Calculated properties

r2SCAN meta-GGA run on chromium selenide (Cr5Se8) (No. 12) finished: net magnetization = 0.55 T, spin polarization at EF = 96 %